Computed values

1. tetragonal CuAuIn2Se4 (I-42m, tetragonal): r2SCAN+rVV10 number of electrons in occupied 3d states per Cu atom 9.8, Cu 3d-band center vs. EF (occupied states) -1.96 eV, number of electrons in occupied 5d states per Au atom 9.7, Au 5d-band center vs. EF (occupied states) -3.46 eV, number of electrons in occupied 5s states per In atom 1.1, In 5s-band center vs. EF (occupied states) -6.65 eV
2. orthorhombic Ca2CuSi (Amm2, orthorhombic): r²SCAN unscreened plasma energy of the conduction electrons 3.23 eV, minimum unscreened plasma energy over polarizations 2.55 eV, energy of the lowest plasmon mode 12.10 eV, total solar absorptance of an opaque surface 54 %, VLT (10 nm film) 38 %, hyperbolic bandwidth 0.00 eV
3. orthorhombic Bi3As (Pmm2, orthorhombic): r2SCAN+rVV10 number of electrons in occupied 4p states per As atom 3.5, As 4p-band center vs. EF (occupied states) -2.63 eV
4. orthorhombic Y5As4Se (Immm, orthorhombic): r²SCAN shear modulus of elasticity 57.3 GPa, elastic modulus 139 GPa, transverse contraction ratio 0.22, crystal density 5.57 g/cc, bulk modulus B 82.2 GPa, universal anisotropy index A^U 0.50
5. tetragonal BaSrZn2 (P4/mmm, tetragonal): r²SCAN L* 82, CIELAB a* (+ red, − green) 1, CIE 1976 b* coordinate 0.00, C* 1
6. monoclinic Rb2NaCrI6 (C2/m, monoclinic): r2SCAN+U+rVV10 electron effective mass m* 7.70 m_0
7. monoclinic Ni2Rh6Zn (C2/c, monoclinic): r²SCAN net spin moment 0.51 Bohr magnetons per atom
8. monoclinic RbAuCl4 (C2/c, monoclinic): r2SCAN+rVV10 number of electrons in occupied 4p states per Rb atom 6.0, DOS-weighted average of E − E_VBM over occupied Rb 4p states -8.37 eV, number of electrons in occupied 5d states per Au atom 9.0, DOS-weighted average of E − E_VBM over occupied Au 5d states -3.49 eV, number of electrons in occupied 3p states per Cl atom 5.4, DOS-weighted average of E − E_VBM over occupied Cl 3p states -1.48 eV
9. monoclinic CrV5O12 (C2, monoclinic): r2SCAN+U shear modulus of elasticity 43.1 GPa, elastic modulus 109 GPa, transverse contraction ratio 0.26, crystal density 3.54 g/cc, bulk modulus B 73.7 GPa, universal anisotropy index A^U 0.56
10. trigonal LiTbTe2 (P-3m1, trigonal): r2SCAN+rVV10 (remark: 4f levels left out) calculated Eg (direct) 1.92 eV, calculated E_gap with SO coupling 0.83 eV, calculated direct gap Eg,dir with spin-orbit coupling included 1.69 eV
11. monoclinic KThF5 (C2/c, monoclinic): r²SCAN me* along c 6.9 m_0
12. tetragonal Ta2S8At (I422, tetragonal): r2SCAN+rVV10 reflectivity (450 nm) 38 %, reflectivity (550 nm) 35 %, reflectivity (633 nm) 29 %, reflectivity (650 nm) 28 %
13. orthorhombic Sc7Au2Te2 (Imm2, orthorhombic): r²SCAN volume-specific absorption cross-section σ_abs/V of a small sphere in H₂O (400–700 nm) 19 μm²/μm³, volume-specific absorption cross-section σ_abs/V of a small sphere in H₂O (700–1350 nm) 6.6 μm²/μm³
14. monoclinic VSF3 (P2_1/c, monoclinic): r2SCAN+U bulk modulus B 44 GPa
15. Ac4NiRhBr2 (P2/m): r2SCAN+rVV10 V/N 32.5 A^3/atom
16. triclinic Nb5O9 (P-1, triclinic): r²SCAN formation enthalpy -2.64 eV/atom
17. rhombohedral Sc4IrAu2 (R-3m, rhombohedral): r²SCAN mean Bader atomic volume of scandium 11.8 Å³, mean Bader atomic volume of iridium 27.1 Å³, mean Bader atomic volume of gold 34.2 Å³
18. tetragonal Y2Cu4AgGa3 (P-4m2, tetragonal): r²SCAN number of electrons in occupied 4s states per Ga atom 1.3, Ga 4s-band center vs. EF (occupied states) -6.69 eV, number of electrons in occupied 4p states per Ga atom 2.7, Ga 4p-band center vs. EF (occupied states) -2.69 eV
19. BaCaZn2 (Amm2): r²SCAN DOS(EF) 0.71 per eV per atom
20. monoclinic Na2Tl2OsO6 (C2/m, monoclinic): r²SCAN V/N 15.5 A^3/atom
21. monoclinic PaHfSe4 (C2/m, monoclinic): r2SCAN+rVV10 m*h,∥c 16 m_0, hole effective mass along the b axis 26 m_0
22. tetragonal MnSi2 (I4/mmm, tetragonal): r²SCAN bulk modulus B 175 GPa
23. trigonal Ac3CuMn2O9 (P-3m1, trigonal): r2SCAN+U Cu-site Vzz 0.05 ×10²¹ V/m², EFG asymmetry (Cu) 0.00, abs(CQ) for Cu 0.259 MHz, position of the highest-frequency peak in the copper NQR spectrum 0.129 MHz, Mn-site Vzz -0.08 ×10²¹ V/m², EFG asymmetry (Mn) 0.00
24. orthorhombic BaYCrO4 (Pnma, orthorhombic): HSE06 calculated band gap 3.11 eV
25. monoclinic Y6RhP2Se3 (C2/m, monoclinic): r²SCAN reflectivity (450 nm) 30 %, reflectivity (550 nm) 33 %, reflectivity (633 nm) 28 %, reflectivity (650 nm) 26 %
26. monoclinic Ca2Pd3Bi2 (C2/m, monoclinic): r²SCAN (remark: metallic, and in good metals electrons carry most of the heat) Pugh ratio (K/G) 3.86, longitudinal wave velocity 3.34 km/s, transverse wave speed cT 1.47 km/s, average sound velocity 1.65 km/s, Debye temperature (ΘD) 173 K, κL,min 0.43 W/m-K
27. monoclinic Tl5InI6 (C2/m, monoclinic): r2SCAN+rVV10 mean Bader atomic volume of thallium 33.7 Å³, mean Bader atomic volume of indium 32.4 Å³, mean Bader atomic volume of iodine 50.2 Å³
28. Fr2HBr (R-3m): r2SCAN+rVV10 formation energy relative to the convex hull 41 meV per atom, crystal density 5.33 g/cc, spin-orbit-corrected formation energy per atom -1.071 eV/atom
29. triclinic Ba3Ga3N5 (P-1, triclinic): r²SCAN calculated band gap 1.68 eV
30. monoclinic NaTl3Fe2Cl8 (C2, monoclinic): HSE06 calculated Eg (direct) 3.76 eV, calculated E_gap with SO coupling 3.72 eV
31. tetragonal SrLa4 (I4/mmm, tetragonal): r²SCAN net spin moment 0.00 Bohr magnetons per atom
32. orthorhombic RbVBr5 (Imm2, orthorhombic): r2SCAN+U+rVV10 abs(CQ) for V 13.8 MHz, position of the highest-frequency peak in the vanadium NQR spectrum 2.94 MHz